| compound | system | method | remark | result |
|---|---|---|---|---|
| reactant complex of the gas-phase ligand exchange CoCp2 + AlH3 → CoHCp + AlH2Cp | total electron spin 1/2 | ωB97X-D3(BJ) | - | Al-C distance (bond that the reaction forms) 2.79 Å; Al-C Mayer bond order (bond that the reaction forms) 0.22 |
| gaseous AlEt2Cl⁻ | doublet, anion of: chlorodiethylaluminium | ωB97X-D3(BJ) | - | Al-C distance (center to ligand) 2.005 Å; Al-Cl distance 2.247 Å; C-Al-C angle 111 degrees; C-Al-Cl angle 106 degrees |
| gas-phase ligand exchange MoHCp(CO)3 + AlH3 → MoH2(CO)3 + AlH2Cp | - | ωB97X-D3(BJ) | - | Al-C distance (new bond in the second product) 2.23 Å; Al-C Mayer bond order (new bond in the second product) 1.88; Hirshfeld charge on the Al in the second product 0.40 e |
| intermediate minimum on the potential energy surface for the gas-phase ligand exchange Co(CH2CHCH2)(CO)3 + AlCl3 → CoCl(CO)3 + Al(CH2CHCH2)Cl2 | S = 0, new bonds formed and old bonds not yet broken | ωB97X-D3(BJ) | - | Al-C distance (bond that the reaction forms) 2.04 Å; Al-C Mayer bond order (bond that the reaction forms) 0.86 |
| intermediate of the gas-phase ligand exchange CoCp2 + AlH3 → CoHCp + AlH2Cp | doublet, with both the old and the new bonds | ωB97X-D3(BJ) | - | Al-C distance (bond that the reaction forms) 2.12 Å; Al-C Mayer bond order (bond that the reaction forms) 0.80 |
| the gas-phase ligand exchange Al(CH3)2Cl + AlI3 → Al(CH3)ClI + Al(CH3)I2 | - | ωB97X-D3(BJ) | - | Al-C distance (reacting bond in the first reactant) 1.94 Å; Al-C Mayer bond order (reacting bond in the first reactant) 1.10; Hirshfeld charge on the Al in the first reactant 0.58 e; Al-I distance (reacting bond in the second reactant) 2.43 Å; Al-I Mayer bond order (reacting bond in the second reactant) 1.29; Hirshfeld charge on the Al in the second reactant 0.35 e |
| reactant complex of the gas-phase ligand exchange Mo(CH2CHCH2)Cp(CO)2 + AlCl3 → Mo(CH2CHCH2)Cl(CO)2 + AlCpCl2 | S = 0 | ωB97X-D3(BJ) | - | Al-C distance (bond that the reaction forms) 4.10 Å; Al-C Mayer bond order (bond that the reaction forms) 0.00 |
| transition state of the gas-phase reaction Al(CH3CH(CH3)O)(CH3)2 + HOSiH2OSiH2OH → Al(OSiH2OSiH2OH)(CH3CH(CH3)O)(CH3) + CH4 | singlet path, step 1 of 2; path: direct proton transfer from the second OH; second reactant: a molecular model of a pair of neighbouring silanols; surface modeled: silica | ωB97X-D3(BJ) | - | Al-C distance (bond that the reaction breaks) 2.10 Å; Al-C Mayer bond order (bond that the reaction breaks) 0.74; H-O distance (shorter bond that the reaction breaks) 0.98 Å; H-O Mayer bond order (shorter bond that the reaction breaks) 0.86; H-O distance (longer bond that the reaction breaks) 1.16 Å; H-O Mayer bond order (longer bond that the reaction breaks) 0.43 |
| transition state of the gas-phase ligand exchange Ir(MeCp)(cod) + Al(CH3)3 → Ir(CH3)(cod) + Al(MeCp)(CH3)2 | singlet path; cod: 1,5-cyclooctadiene | ωB97X-D3(BJ) | - | Al-C distance (forming bond) 3.06 Å; Al-C Mayer bond order (forming bond) 0.10 |
| gaseous AlPhCl2⁻ | doublet, anion of: dichloro(phenyl)aluminium | ωB97X-D3(BJ) | - | Al-C distance (center to ligand) 1.996 Å; Al-Cl distance (center to ligand) 2.204 Å; C-Al-Cl angle 107 degrees; Cl-Al-Cl angle 109 degrees |
| gaseous AlMe2(hfac)⁻ | doublet, anion of: (hexafluoroacetylacetonato)dimethylaluminium | ωB97X-D3(BJ) | - | Al-C distance (center to ligand) 1.978 Å; Al-O distance (center to ligand) 1.814 Å; C-Al-C angle 116 degrees; C-Al-O angle 110 degrees; O-Al-O angle 100 degrees |
| gaseous AlMe2(NHMe)⁻ | doublet, anion of: dimethyl(methylamido)aluminium | ωB97X-D3(BJ) | the ion is at best metastable | Al-C distance (center to ligand) 2.001 Å; Al-N distance 1.848 Å; C-Al-C angle 115 degrees; smallest C-Al-N angle 109 degrees; largest C-Al-N angle 111 degrees |